First-principles data

wolframite-type FeVO4 | GGA-PBEsol (remark: not the ground state; without LO-TO splitting) | highest Γ-point phonon frequency 734 1/cm
K3Pt2O4 (#63), neutral V_Pt center (site 2 of 2), 36-atom supercell | BEEF-vdW | electronic density of states near the Fermi level (within about 0.4 eV) 0.662 states/eV per atom
Cu3AsS4 (#215), neutral As_S center, 32-atom supercell | GGA-PBEsol | electronic density of states near the Fermi level (within about 0.4 eV) 0.417 states/eV per atom
ordered Hf0.5Zr0.5AsS (#5), neutral Zr_Hf center, 30-atom supercell | GGA-PBEsol | electronic density of states near the Fermi level (within about 0.4 eV) 0.189 states/eV per atom
SrSnF6 (0 0 1) (#225), 17.5 Å slab | GGA-PBEsol | surface energy 0.27 J/m2
ZrV2Ru3 (1 1 0) (#123), 6.3 Å slab | mBEEF | WF 4.47 eV
BaNi3 (11-20) (#166), 8.1 Å slab | GGA-PBEsol | electronic density of states near the Fermi level (within about 0.2 eV) 1.389 states/eV per atom
1T-TiS2, 2D slab, 2-layer slab | DFT-LDA (remark: doubtful) | WF 6.04 eV
Mn2Ag2AlS6 (0 1 0) (#12), 10.1 Å slab | HSEsol | net magnetic moment μ 0.64 μ_B/atom
Ca3ZnO4 (Cmmm), neutral O vacancy (next to 5 Ca and 1 Zn), 32-atom cell | r²SCAN | mean outward relaxation of the nearest neighbours around the defect -0.019 Å | max. displacement of host atoms 0.510 Å
La3Cr2N6 (I4/mmm), (101) surface, 3.7 Å film | HSE (remark: doubtful: it includes the strain energy of another functional's geometry) | surface energy 0.85 J/m2
ordered Sr0.5Ca0.5Pt3Ga2 (#191) | AM05 | E_form -0.86 eV/atom